Calculated properties

Ca3NbSn2O9 in P-3m1 was studied in DFT (PBEsol), where its cell volume per atom equals 13.0 Å3/atom.
Sc2HfCu in P4/mmm (+1% uniaxial strain along [001]) was studied in MACE-MPA-0 (machine-learned potential), where its cell volume per atom equals 20.0 Å3/atom.
Within WC, InRuZr$_2$ in #123 is found to have a cell volume per atom of 19.4 Å3/atom.
BiSbF$_6$ in #38 was studied in PET-MAD-S 1.6 (machine-learned potential), where its cell volume per atom equals 13.8 Å3/atom.